{"compound": "IrCoAl2", "space_group": "P4/mmm", "method": "DFT-PBEsol", "cell parameter a [Å]": 2.922, "cell length c [Å]": 5.792, "density ρ [g/cc]": 10.25, "average nearest-neighbour interatomic distance [Å]": 2.499, "shortest nearest-neighbor distance [Å]": 2.473}
{"compound": "VFe2Al", "space_group": "Fm-3m", "method": "DFT-PBEsol", "cell parameter a [Å]": 5.640, "density ρ [g/cc]": 7.021, "average nearest-neighbour interatomic distance [Å]": 2.442, "shortest nearest-neighbor distance [Å]": 2.442, "experiment": "a = 5.761 Å (L2_1)"}
{"compound": "Ag3Cu3Sn2", "space_group": "Pm", "method": "DFT-r2SCAN", "cell parameter a [Å]": 5.033, "b-axis lattice constant [Å]": 4.544, "cell length c [Å]": 5.770}
{"compound": "Li2TaNbO6", "space_group": "R3", "system": "Zn at the Li position (site 1 of 2), substitution level 1/8", "method": "DFT-PBEsol", "cell parameter a [Å]": 5.153, "cell length c [Å]": 13.82, "mean distance between the dopant and its 6 nearest neighbours [Å]": 2.162, "relative change in volume per atom [%]": 0.983}
{"compound": "CuAl2SiN4", "space_group": "P-6m2", "method": "DFT-PBEsol", "cell parameter a [Å]": 3.165, "cell length c [Å]": 9.117}
{"compound": "In4Ga3As7", "space_group": "Cm", "method": "DFT-PBEsol", "cell parameter a [Å]": 7.237, "b-axis lattice constant [Å]": 4.178, "cell length c [Å]": 24.04}
{"compound": "TiMoN", "space_group": "I41md", "method": "DFT-r2SCAN", "cell parameter a [Å]": 4.234, "cell length c [Å]": 8.037, "density ρ [g/cc]": 7.275, "average nearest-neighbour interatomic distance [Å]": 2.069, "shortest nearest-neighbor distance [Å]": 2.060}
{"compound": "AuSbV2O7", "space_group": "C2", "system": "Ti at the vanadium position, 16.7% Ti substitution", "method": "DFT-PBEsol", "cell parameter a [Å]": 7.367, "b-axis lattice constant [Å]": 8.623, "cell length c [Å]": 5.226, "mean distance between the dopant and its 4 nearest neighbours [Å]": 1.832, "relative change in volume per atom [%]": -1.824}